DFT results

CuRuTa2 (P4/mmm) by r²SCAN -> volumetric mass density 14.28 g/cm³, average nearest-neighbour interatomic distance 2.707 Å, cell parameter a 3.212 Å, c lattice constant 17.80 Å, average Ta-site bond length (14 nearest neighbors) 2.892 Å
Zr4BN3 (Pm-3m), at 4 GPa by HSE06 -> theoretical band gap Eg 0.00 eV
BST50 (BaSrTi2O6) (P4mm), (001) plane strained biaxially by -0.8% by PBEsol -> strain perpendicular to the (001) plane 0.922 %
ZrTiPt10P2 (I4/mmm) by optPBE-vdW -> average volume per atom 16.1 Å3/atom
Ge2SnSi3C6 (P1) by HSE06 -> theoretical Eg^dir 1.987 eV
Cr5B3 (I4/mcm), under 3 GPa by optB88-vdW -> mean density of states in a window of roughly ±0.4 eV centred on EF 0.793 states/eV per atom
PbZn6S7 (R3m) by PET-OMat-S+D3(BJ) (machine-learned potential) -> enthalpy of formation -0.78 eV per atom
Ta4Fe2NiPdSn4 (I-4) by PBEsol -> enthalpy of formation -0.25 eV per atom
CsGeO6Br (P312) by r²SCAN -> G_Hill 29.73 GPa, VRH-averaged elastic modulus E 77.26 GPa, C11 174.6 GPa, C12 74.46 GPa, C13 18.01 GPa, C33 77.66 GPa
In5Sn2 (C2/m), uniaxial [100] strain of +0.5% by PBEsol (remark: doubtful) -> mean density of states in a window of roughly ±0.2 eV centred on EF 0.447 states/eV per atom
MnPdTe (R3m) by HSE06 -> theoretical band gap Eg 0.00 eV
Fe12GaGe3 (Imm2), ferromagnetic (010) sheets with alternating magnetization by PBEsol -> mean density of states in a window of roughly ±0.4 eV centred on EF 1.280 states/eV per atom, maximum site-projected spin moment 1.687 μB, energy relative to the ferromagnetically initialized state 109.3 meV per Fe atom, spin polarization P close to the Fermi level 0.67 %